| Crystal | Theory | Remark | Thermochemical threshold at 0 K [eV] |
|---|---|---|---|
| gas-phase dissociative electron attachment e⁻ + In(vinyl) → In⁻ + C2H3 | ωB97M-V//ωB97X-D3(BJ) | not checked against measurements; an atom's spin-orbit lowering may be too small | 2.34 |
| the gas-phase dissociative electron attachment e⁻ + AlHEt2 → AlEt2⁻ + H | B2GP-PLYP-D3(BJ)//ωB97X-D3(BJ) | not checked against measurements | 2.61 |
| the gas-phase dissociative electron attachment e⁻ + AlCl2(NMe2) → AlCl2 + NMe2⁻ | PBE0-D3(BJ)//ωB97X-D3(BJ) | not checked against measurements | 3.38 |
| gas-phase dipolar dissociation e⁻ + OsI → Os⁺ + I⁻ + e⁻ | r2SCAN-D4//ωB97X-D3(BJ) | not checked against measurements; includes a large, rough spin-orbit shift; an electronic state is unsure | 8.01 |
| gas-phase dissociative electron attachment e⁻ + IrMeCl3 → IrCl3 + CH3⁻ | r2SCAN-D4//ωB97X-D3(BJ) | not checked against measurements | 2.32 |
| dissociative electron attachment to gas-phase TeHBr yielding TeBr⁻ + H | CCSD(T)//ωB97X-D3(BJ) | not checked against measurements | 0.20 |
| gas-phase dissociative ionization e⁻ + PMe → P + CH3⁺ + 2 e⁻ | CCSD(T)//ωB97X-D3(BJ) | not checked against measurements | 12.42 |
| gas-phase dissociative ionization e⁻ + AlMeF2 → AlMeF + F⁺ + 2 e⁻ | r2SCAN-D4//ωB97X-D3(BJ) | not checked against measurements | 24.19 |